Simulation summary

gaseous Co(SiCl3)(CO)⁺, doublet, rearranged, cation of: carbonyl(trichlorosilyl)cobalt by ωB97X-D3(BJ) → Co-Si distance 2.187 Å, Co-C distance 1.836 Å
gaseous Co(SiCl3)(CO)2⁺, doublet, cation of: dicarbonyl(trichlorosilyl)cobalt by ωB97X-D3(BJ) → Co-Si distance 2.211 Å, shortest Co-C distance (center to ligand) 1.821 Å, longest Co-C distance (center to ligand) 1.968 Å, C-Co-C angle 104 degrees, smallest C-Co-Si angle 95 degrees, largest C-Co-Si angle 161 degrees